Simulation summary

the K₂IrCl₂Br₄(0 0 1) surface (space group C2/m) (5.8 Å thick film) was studied in HSE06, where its ionisation energy equals 6.79 eV.
Within r²SCAN, the In_Sn defect in intermetallic Ca₂Pt₂Sn (space group C2/m) (site fraction 1/6) is found to have an energy of substitution of 0.19 eV.
Within rev-vdW-DF2, the neutral V_W defect in intermetallic W₄Mo (space group I4/m) (25-atom supercell, W-rich conditions) (remark: doubtful: it includes the strain energy of another functional's geometry) is found to have an E_form of 3.36 eV.
Within PET-OMat-S+D3(BJ) (machine-learned potential), a sheet of WMo₃Se₄Te₄ (space group Cm) (2-layer slab) is found to have a cleavage energy E_cl of 0.61 J/m².
A (0 1 0)-oriented surface of niobium vanadium molybdenum boride NbVMo₂B₄ (space group Amm2) (7.9 Å thick film) was studied in PBEsol, where its mean density of states in a window of roughly ±0.2 eV centred on E_F equals 0.768 states/eV per atom.
the intermetallic Mg₂ScCu(1 0 0) surface (space group I4/mmm) (8.9 Å thick film) was studied in HSE06, where its work function Φ equals 3.36 eV.
the intermetallic Pt₂Pd₂Sn(1 1 0) surface (space group C2/m) (10.2 Å thick film) was studied in TM (remark: doubtful: it includes the strain energy of another functional's geometry), where its surface energy equals 2.17 J/m².
Within rev-vdW-DF2, a sheet of BeTlSbCl₆ (space group P3) (1L) is found to have a computed E_g^dir of 2.777 eV.